| formula | case | method | remark | result |
|---|---|---|---|---|
| a free-standing (011) film of 6 cation layers cut from polar orthorhombic (Pca21) HfO2 | polar axis c, with 1 × (OH⁻ added on the positive face and H⁺ added on the negative face) per 37 Å² cell | one-shot HSE06 on r2SCAN+rVV10 orbitals and geometries | not checked against measurements; sensitive to the arrangement of H; the k-mesh can miss a band edge | electron affinity (from the bulk band edge, polarization's positive face) 1.93 eV; electron affinity (from the bulk band edge, polarization's negative face) 0.75 eV |
| free-standing (101) slab of tetragonal (P42/nmc) ZrO2 with 3 cation layers | clean slab, indexed to a 3.6 × 3.6 × 5.2 Å bulk cell | r2SCAN+rVV10 | not checked against measurements; the k-mesh can miss a band edge | electron affinity (from the bulk band edge, mean of both faces) 3.01 eV |
| slab model of the orthorhombic Pca21 Hf0.5Zr0.5O2 (011) surface (free-standing, 4 cation layers) | polar c axis, layer-by-layer Hf/Zr ordering, no adsorbates | r2SCAN+rVV10 | not checked against measurements; it may have no barrier to the lower form; only metastable; the k-mesh can miss a band edge | electron affinity (from the bulk band edge, polarization's positive face) 1.69 eV; electron affinity (from the bulk band edge, polarization's negative face) 2.19 eV |